Calculated properties

[r2SCAN ΔSCF on r2SCAN+rVV10 geometries] hydroxylated monoclinic HfO2(-111), with 2.3 terminal OH and 2.3 bridging OH per nm², surface Hf atom (bonded to 6 O, and to O of the adsorbate; 1.6 Å below the adsorbate-free surface's top heavy atom) beside the adsorbed product of the step O-Hf(NEtMe)3* + H2O → O-Hf(NEtMe)2(OH)* + HNEtMe (earlier: Hf(NEtMe)4 binds at O-H and loses NEtMe as HNEtMe), coverage 0.76 per nm² (remark: its lab check passed, but had no case like this; the product may have lower forms; less sure for a transition metal in a compound): Hf 4f7/2 chemical shift referenced to the substrate's own Hf 4f7/2 line = 0.15 eV, ΔBE_initial(Hf 4f7/2) vs. substrate peak = 0.02 eV, final-state term of ΔEB(Hf 4f7/2) relative to the substrate peak = 0.13 eV